First-principles data

Ni substituting for Ru at the Σ7 (321)[-111] symmetric tilt grain boundary in CsCl-type RuAl, 1.0 solute atoms per nm² by r2SCAN (remark: not checked against measurements) => segregation energy at the most favorable site relative to the corresponding bulk RuAl site, negative if segregating -0.52 eV